Calculated properties

formula	symmetry	functional	average volume per atom [Å3/atom]
triclinic MgFeO2(OH)2	P1, no. 1	r2SCAN+rVV10	8.0